| crystal | space group | system | method | net magnetic moment μ [μB/atom] |
|---|---|---|---|---|
| lanthanum cobalt oxide La3CoO | Pm-3m, No. 221 | - | r²SCAN | 0.3 |
| vanadium tin tantalum oxide VSn2TaO8 | Immm, No. 71 | - | r²SCAN | 0.2 |
| yttrium iron copper oxide YFe4Cu3O12 | Im-3, No. 204 | parallel (FM) spin order | mBEEF | 0.6 |
| intermetallic Co2FeNi3 | P4/mmm, No. 123 | - | mBEEF | 1.4 |